{"compound": "clean amorphous InGaZnO4", "system": "surface Ga atom (bonded to 3 O, and to C of the adsorbate; 1.9 Å below the adsorbate-free surface's top heavy atom) beside intact adsorbed hexafluorobutadiene, adsorbate coverage of 0.86 per nm²", "method": "HSE06 ΔSCF on r²SCAN+rVV10 geometries", "remark": "its lab check passed, but had no case like this; one small patch, and a learned potential made the glass; its calibration, in a metal, may not carry over; a bond of the surface opens", "Ga 2p3/2 XPS binding energy referred to the vacuum level of the surface before adsorption and calibrated to a single measured peak [eV]": 1122.98}
{"compound": "bare GaAs (110) substrate", "system": "surface Ga atom (bonded to 3 As, and to O of the adsorbate; 0.5 Å below the adsorbate-free surface's top heavy atom) beside intact adsorbed acetic acid, adsorbate coverage of 0.74 per nm²", "method": "HSE06 ΔSCF on r²SCAN+rVV10 geometries", "remark": "its lab check passed, but had no case like this; its calibration, in a metal, may not carry over", "Ga 2p3/2 XPS binding energy referred to the vacuum level of the surface before adsorption and calibrated to a single measured peak [eV]": 1122.04}